Computed values

An Y–Cu defect pair (Y<sub>Hf</sub>–Cu<sub>i</sub>) in monoclinic HfO<sub>2</sub> (charge -1, spin 1/2, about C1 symmetry, nucleus: O with 4 Hf at 2.10 to 2.32 Å and 1 Cu at 2.19 Å, 2.19 Å from the atom with the most spin) was studied in hybrid DFT (HSE06) (remark: this charge is never the stable one), where its principal ¹⁷O hyperfine value (smallest in size) equals -42.2 MHz, its principal ¹⁷O hyperfine value (middle in size) equals -42.3 MHz, its principal ¹⁷O hyperfine value (largest in size) equals -73.7 MHz and its core-polarization part of the isotropic ¹⁷O hyperfine coupling equals 7.85 MHz.